Compound  Theory  Remark  Sheet carrier concentration [10¹²/cm²]  Average barrier height [eV]  Minimum intralayer buckling δ_min of the nitride planes [angstrom]  Depth of the two-dimensional electron gas [angstrom]  Subband splitting energy [eV]
(AlN)_7(GaN)_3 stack between GaN and Zr (ε = +0.5%, In in channel layer 2)  Ours   (PBE)  planes in order from the GaN  18.3  1.48  0.57  3.86  0.770